{"formula": "Ce2S3O", "sg": "Pn-3m", "xc": "r²SCAN", "remark": "doubtful: the cell and its end members may not have kept one structure", "formation energy referenced to the Fm-3m phases of CeO2 and CeS2 [meV/atom]": 319}